First-principles data

sphalerite zinc telluride (+2% uniaxial strain along [111]) was studied in bond-order (force field), where its strain-induced change in total energy equals 2.287 meV atom⁻¹ and its uniaxial normal stress (compression negative) equals 1.343 GPa. Within r2SCAN, cubic perovskite caesium cadmium fluoride in Pm3̄m, no. 221 (+2% biaxial strain in the (001) plane, other dimensions held) is found to have a strain-induced change in total energy of 5.453 meV atom⁻¹ and an avg. in-plane stress (+ = tension) of 2.819 GPa. zincblende gallium(III) arsenide (-4.5% biaxial strain in the (111) plane, other dimensions held) was studied in bond-order (force field), where its strain-induced change in total energy equals 57.01 meV atom⁻¹ and its avg. in-plane stress (+ = tension) equals -9.748 GPa. Within r2SCAN+rVV10, parascandolaite (potassium magnesium trifluoride) (+0.8% biaxial strain in the (001) plane) is found to have a strain-induced change in total energy of 0.523 meV atom⁻¹ and an avg. in-plane stress (+ = tension) of 1.397 GPa. Within SevenNet-0 (machine-learned potential), NaAlSi in P4/nmm, no. 129 (+2% biaxial strain in the (001) plane) is found to have a strain-induced change in total energy of 3.122 meV atom⁻¹ and an avg. in-plane stress (+ = tension) of 1.155 GPa. zincblende zinc(II) selenide in F4̄3m, no. 216 (+2% biaxial strain in the (001) plane, other dimensions held) was studied in Stillinger-Weber (force field), where its strain-induced change in total energy equals 8.087 meV atom⁻¹ and its avg. in-plane stress (+ = tension) equals 2.822 GPa. Within PET-OMat-S (machine-learned potential), purple gold (AuAl₂) (+0.8% biaxial strain in the (110) plane) is found to have a strain-induced change in total energy of -0.049 meV atom⁻¹ and an avg. in-plane stress (+ = tension) of -0.013 GPa. Within r2SCAN, face-centered tetragonal indium metal (+2.4% uniaxial strain along [100], other dimensions held) (remark: doubtful) is found to have a strain-induced change in total energy of 1.288 meV atom⁻¹. 2H-tin(IV) sulfide in P3̄m1, no. 164 (-0.5% biaxial strain in the (0001) plane) was studied in PET-OMAD-S+D3(BJ) (machine-learned potential), where its strain-induced change in total energy equals 0.483 meV atom⁻¹ and its avg. in-plane stress (+ = tension) equals -0.739 GPa. Within PBEsol, Al₂BP₃ in P3m1, no. 156 (-2.4% biaxial strain in the (0001) plane, other dimensions held) is found to have a strain-induced change in total energy of 14.55 meV atom⁻¹ and an avg. in-plane stress (+ = tension) of -5.819 GPa. AuIn₂ in Fm3̄m, no. 225 (+3% biaxial strain in the (111) plane, other dimensions held) was studied in RPBE (remark: doubtful), where its strain-induced change in total energy equals 14.05 meV atom⁻¹. NaNCO in R3m, no. 160 (+1% biaxial strain in the (11-20) plane) was studied in AM05, where its strain-induced change in total energy equals 0.305 meV atom⁻¹ and its avg. in-plane stress (+ = tension) equals 0.588 GPa.